## hydroxylated anatase TiO2(001) with 4.7 terminal OH/nm², reaction OH* + HCOOH → O2CH* + H2O (surface group's replacement), 1.28 nm² supercell
ωB97M-V//r²SCAN+rVV10 results
remark: not checked against measurements; a higher saddle may lie on the way; the saddle covers only a later part of the step
activation barrier relative to the adsorbed state: 0.17 eV
transition state energy with respect to the isolated reactants: -0.61 eV
overall reaction barrier, maximum energy rise from any state to a subsequent state, including product desorption: 0.72 eV

## amorphous mixed oxide of indium, gallium and zinc in the atomic proportions 1:1:4, O atom (bonded to 1 In and 3 Zn at 1.93 to 2.46 Å), non-defective cell, melt-quench realization 5
r²SCAN with semicore states results
remark: such values missed their lab check; a learned potential made the glass
¹⁷O quadrupolar coupling constant C_Q: -1.37 MHz

## tetragonal TiPbO3, Ag in an interstitial position
DD-RSH-CAM results
remark: a lower state may be missing; less sure for a partly filled d or f shell; this method missed its lab check
transition level ε(3+/+) measured from the VBM: 0.64 eV
transition level ε(3+/+) measured down from the CBM: 3.22 eV

## OH/H-terminated Ge(100)-(2×1) (one of each per dimer, all OH on the same side of the dimer row), Si atom (in Cl3Si; bonded to 3 Cl, and to O of the surface) of the adsorbed product of the step O-H* + SiCl4 → O-SiCl3* + HCl, adsorbate coverage of 0.78 per nm²
HSE06 ΔSCF on r²SCAN+rVV10 geometries results
remark: not checked against measurements; the product may have lower forms
Si 2p3/2 core-level shift with respect to Si bound to 4 Cl atoms in gaseous SiCl4: -2.05 eV

## near-interface V_O–H complex for a-Al2O3 on SnO(001), 1.1 Å deep in a-Al2O3, measured from interface 1
HISS results
remark: one site in one model; one charge is only metastable; a nearby site is lower; a lower state of another sort isn't counted; the same calculation in HSE06 missed its lab check
energy of the +1/0 transition level relative to the valence-band edge of SnO: 1.49 eV
energy of the +1/-1 transition level relative to the valence-band edge of SnO: 0.99 eV

## gaseous Ti(SiH3)(NMe2)3, name: tris(dimethylamido)(silyl)titanium
ωB97X-D3(BJ) results
ZPE: 7.400 eV

## rock-salt ZrN (space group Fm-3m), Ni on Zr's site
GGA-PBEsol results
remark: not checked against measurements
lowest principal value of the force dipole tensor (positive when it dilates the crystal): -2.9 eV
intermediate eigenvalue of the elastic dipole tensor (positive for lattice expansion): -2.9 eV
P1 (elastic dipole principal values ordered P1 ≥ P2 ≥ P3, positive for dilatation of the crystal): 1.9 eV

## bixbyite Sc2O3, O-site N next to Sc-site Mg, minimum-energy configuration at every charge state
DD-r²SCAN results
remark: the supercell may bias an open shell's anisotropy; not checked against measurements
min. slope of formation energy vs. (001) biaxial tensile strain across orientational variants of the defect, q = +2, EF = VBM: -100 meV/%
largest (most positive) strain derivative of the formation energy among defect orientations, (001) biaxial tension, charge state +2, Fermi level at the valence band maximum: 3 meV/%
minimum ∂E_form/∂ε over orientations, uniaxial tension along [110] with lateral relaxation, charge state +2, Fermi level at Ev: -47 meV/%
upper limit over orientations of the formation energy vs. tensile strain slope, uniaxial stress along [110], charge +2, Fermi energy at the valence band edge: 44 meV/%

## NH2/NH-terminated β-Si3N4(0001) (6.0 NH2/nm², 6.0 NH/nm²), etch step (*N)2(*NH)SiF + HF(g) + H2O(g) → (*N)2SiF2···*NH2 + H2O(g) (HF adding across the Si-N back bond (to *NH), with H2O as the proton's relay; biaxially strained by -4%), cell area 1.38 nm²
rev-vdW-DF2//r²SCAN+rVV10 results
remark: r2SCAN+rVV10 missed its lab check on barriers; other bonds change too
activation barrier relative to the adsorbed reactants: 1.44 eV
barrier height relative to the separated reactants: 0.10 eV
reverse barrier from an intermediate: 0.78 eV
effective barrier (largest energy rise from an earlier to a later state along the pathway, including desorption): 1.64 eV

## reaction Mo(PhMe)2* → Mo(cyclo[C(CH2)CHCHCHCHCH])(PhMe)* + H* on Mo(110) precovered with 9.1 CO per nm², supercell area of 1.75 nm²
harmonic transition-state theory on rev-vdW-DF2 results
remark: this method missed its lab check on clean surfaces' barriers; any barrier to entering the layer is left out; may be too fast, as any rise to the separated fragments isn't counted
log10 of the reactive sticking coefficient at 300 °C, neglecting site blocking by the layer: 0.0

## bare TiN(100) modified by 3:1 Cl-for-N replacement (2.8/nm²), recoil ejection of TiCl2 from the surface, 11.29 eV recoil along the outward surface normal applied to TiCl2 as a unit, bridging ligands included, 3 Ti-N and 5 Cl-Ti surface bonds, Ti 2.69 Å beneath the topmost atom, 0.71 nm² supercell, T = 0 K, single MD trajectory
r²SCAN molecular dynamics results
vertical displacement of TiCl2 at 376.16 fs: 6.51 Å

## thermal ALD of Ni on Ni(111) from Ni(CH2CHCH2)2, then HI, then H2, doses: 10 Pa for 2 s then 100 Pa for 10 s then 100 Pa for 10 s, with 5 s purges
a mean-field microkinetic model on rev-vdW-DF2 (worse than guessing on published processes) results
remark: this model missed its lab check; the model has no sink for the precursor's carbon, so any that stays limits growth; rests on which adsorbates are assumed to crowd each other; the precursor may go on decomposing, so the real window may end far lower; the film may be impure; by-products leave only because the model's crowding weakens their binding
minimum temperature of the ALD window, scanned from 50 to 400 °C: 150 °C

## coherent epitaxial film of Al0.25Ga0.75N on the (0001) surface of GaN, Al atom (bonded to 4 N at 1.89 to 1.91 Å; 3.9 Å from the defect's centre; 1.6 Å into the Al0.25Ga0.75N from the interface at the Ga face (0001) of GaN) at interstitial H (charge +1; 0.2 Å into the Al0.25Ga0.75N from the interface at the Ga face (0001) of GaN) in a stack
HSE06 ΔSCF results
remark: atoms' shifts narrowly missed their lab check; one small model of the interface; the alloy is an ordered stand-in; the frozen core made Al's shifts 12% off in test molecules
Al 2p CLS vs. the mean BE in the defect-free Al0.25Ga0.75N interior: 0.34 eV

## the reaction CO* → C* + O* on Ru/Si-terminated CsCl-type RuSi(110) precovered with 6.2 CO per nm², 0.97 nm² cell
RPBE//rev-vdW-DF2 results
remark: not checked against measurements
reaction energy E_rxn, non-interacting separate adsorbates: 0.78 eV

## amorphous In-Ga oxide (In:Ga = 1:2), O atom (bonded to 1 In and 2 Ga; 3.76 Å from the defect) at an O vacancy holding one H (charge -1; as H on metal; the missing O was bonded to 2 In and 2 Ga; nearest metals In at 1.8 Å, Ga at 2.0 Å, In at 2.1 Å, Ga at 2.5 Å and Ga at 3.7 Å)
LAK on r²SCAN geometries results
remark: such values missed their lab check; a learned potential made the glass; metals trap two of the electrons, and in HSE06 such forms are almost never as stable as charge +1
¹⁷O quadrupolar coupling constant C_Q: 4.93 MHz

## bixbyite In2O3 (space group Ia-3), Sn on In's site next to Zn on In's site, charge +1, spin 1/2, on the In site with 6 O at a mean 2.19 Å and the In site with 6 O at a mean 2.19 Å, about C1 symmetry, nucleus: In with 6 O at 2.12 to 2.29 Å, 4.79 Å from the atom with the most spin
PBEsol on HSE06 geometries results
remark: a lower, rearranged state exists; the isotropic part lacks core polarization
Fermi contact hyperfine parameter a of ¹¹⁵In: -62.1 MHz
b(¹¹⁵In) (A∥ = a + 2b): 2.78 MHz